Calculated properties

Formula; Space group; Case; Functional; Remark; Result
ordered W0.5Mo0.5Sb; P-6m2; ε_biax = +1.6% in the (10-10) plane; DFT (PBE); -; "DOS near E_F (about ±0.2 eV) 0.556 states/eV per atom; Fermi-surface average of v_F 4.787 10⁵ m/s; E_strain 7.678 meV/atom; average in-plane stress (σ_xx + σ_yy)/2 (tensile > 0) 3.770 GPa"
InGe; I-4m2; -; LDA (VWN); -; "DOS near E_F (about ±0.2 eV) 0.499 states/eV per atom; Fermi-surface average of v_F 10.28 10⁵ m/s"
Ta2NbC3; P-6m2; using the Ta2NbN3 cell parameters; DFT (LDA); -; DOS near E_F (about ±0.2 eV) 0.732 states/eV per atom
B1 AgF; -; -; DFT (PBE); doubtful; DOS near E_F (about ±0.2 eV) 0.135 states/eV per atom
ordered Ta0.5Nb0.5Ru3; P4/mmm; +0.75% strain applied along the [100] axis; SCAN; -; DOS near E_F (about ±0.2 eV) 1.112 states/eV per atom
PbWS2Se2; P2/m; uniaxially strained by +1.6% along [001], zero transverse strain; DFT (LDA); doubtful; DOS near E_F (about ±0.2 eV) 0.363 states/eV per atom
HfZrW2Mo2; Imm2; at 6 GPa; DFT (PBEsol); -; DOS near E_F (about ±0.2 eV) 0.472 states/eV per atom
Hf2Zr; P-3m1; 1 GPa; DFT (PBE); -; DOS near E_F (about ±0.2 eV) 0.849 states/eV per atom